DFT results

LiSrWF8 (lithium strontium tungsten fluoride) in I-4
functional: r²SCAN+U
calculated smallest valence-to-conduction band separation at the same k-point: 3.38 eV
calculated band gap with SOC: 3.30 eV

Ag2Sc2PaS6 in C2/m
functional: r²SCAN
CBM effective mass: 3.40 m_e

NH4CH2NS2 in Cc
functional: r²SCAN+rVV10 shifted to the HSE06 gap
n(589 nm) at 19° from c: 1.88
refractive index n along [010] at λ = 589 nm: 1.90
refractive index at 589 nm for light polarized at 21° to a: 2.04

C8H22Br2Si3 in C2/c
functional: HSE
calculated energy band gap: 4.91 eV

Tb7RhBr12 (terbium rhodium bromide) in R-3
functional: r²SCAN+rVV10
second-order elastic constant C15: -1.5 GPa

intermetallic NiRh2Sn4 in R-3m
functional: r²SCAN
elastic shear modulus: 45.5 GPa
tensile modulus: 121 GPa
ν: 0.33
crystal density: 8.99 g/cc
bulk modulus (K): 122 GPa
universal anisotropy index A^U: 0.98

intermetallic Mg3Ag4Ga in R-3m
functional: r²SCAN
second-order elastic constant C11: 135 GPa
second-order elastic constant C12: 55.2 GPa
second-order elastic constant C13: 40.4 GPa
second-order elastic constant C33: 150 GPa
second-order elastic constant C44: 22.5 GPa
second-order elastic constant C14: -19.5 GPa

CaZn2N2 (calcium zinc nitride) in P-3m1
functional: r²SCAN shifted to the HSE06 gap
calculated energy difference ΔE (absorption onset minus band gap): 0.03 eV
photon energy at which the direct absorption coefficient reaches 10 μm⁻¹: 3.17 eV
direct absorption coefficient at 589 nm: 3.0 per μm
photovoltaic efficiency limit of a 0.5 μm film from direct optical transitions: 23.5 %

CsSrNp2O7 (cesium strontium neptunium oxide) in C2/m
functional: r²SCAN+U
number of 5p electrons per cesium atom in filled states: 5.9
mean energy of the filled cesium 5p states measured from the valence band edge: -7.67 eV
number of 6d electrons per neptunium atom in filled states: 1.6
mean energy of the filled neptunium 6d states measured from the valence band edge: -4.06 eV
number of 5f electrons per neptunium atom in filled states: 3.6
mean energy of the filled neptunium 5f states measured from the valence band edge: -2.03 eV

C16H16N2O2Pd in P2_1/c
functional: r²SCAN+rVV10
number of 2p electrons per carbon atom in filled states: 2.7
mean energy of the filled carbon 2p states measured from the valence band edge: -5.64 eV
number of 2p electrons per oxygen atom in filled states: 4.7
mean energy of the filled oxygen 2p states measured from the valence band edge: -4.79 eV

ordered In2Se2.5S0.5 in C2/m
functional: r²SCAN+rVV10
interband threshold energy E_ib: 0.54 eV
solar absorptance α_s (opaque): 68 %
luminous transmittance of a 10 nm thick film: 55 %
width of the photon-energy range with hyperbolic dispersion: 0.00 eV
average interband contribution to Im(ε) in the 800–2500 nm range: 2.3

NbNiP2 (niobium nickel phosphide) in P6_3/mmc
functional: r²SCAN
electric field gradient (EFG) V_zz at niobium nuclei: -3.44 ×10²¹ V/m²
EFG asymmetry parameter η at the Nb site: 0.00
magnitude of e²qQ/h at the Nb site: 26.6 MHz
highest Nb NQR frequency: 4.44 MHz
electric field gradient (EFG) V_zz at nickel nuclei: -1.29 ×10²¹ V/m²
EFG asymmetry parameter η at the Ni site: 0.00